Simulation summary

According to SevenNet-l3i5+D3(BJ) (machine-learned potential), BiRhI6 (space group C2) (-2.25% uniaxial strain along [100]) has an E$_{strained}$ − E$_{unstrained}$ of 1.395 meV/atom and a uniaxial stress (tension positive) of -0.534 GPa. According to HSE, ScRhS (space group F-43m) has a calculated E$_{gap}$ of 0.32 eV. At the r²SCAN level, Rb2SiH6 (space group Fm-3m) shows an ε$_∞$ (isotropic average) of 2.784, an isotropically averaged refractive index n(λ → ∞) of 1.668 and a birefringence (n$_e$ − n$_o$) of 0.000. At the GGA-PBEsol level, KInO$_2$ (space group P-3m1) shows a G$_{VRH}$ of 44.25 GPa, a Hill-averaged Young's modulus of 114.4 GPa, an elastic stiffness c11 of 187.6 GPa, an elastic stiffness c12 of 68.50 GPa and an elastic stiffness c13 of 27.90 GPa. According to GGA-PBEsol, NbNi$_2$ (space group Cmcm) has a longitudinal wave speed c$_L$ in a polycrystal of 5.773 km/s, a transverse sound velocity v$_t$ of the polycrystalline aggregate of 2.669 km/s and a Debye temperature Θ$_D$ from the average sound velocity of 382.8 K. At the r2SCAN+rVV10 level, HfPt$_2$SSe$_5$ (space group P3m1) (remark: without LO-TO splitting) shows a maximum zone-center phonon frequency (no LO-TO splitting) of 318 1/cm. At the r2SCAN-L level, B2 IrAl (space group Pm-3m) shows a volume of 13.6 Å³/atom. At the GGA-PBEsol level, GaSc2AlN4 (space group Pmmm) shows an effective mass of electrons of 0.27 m₀.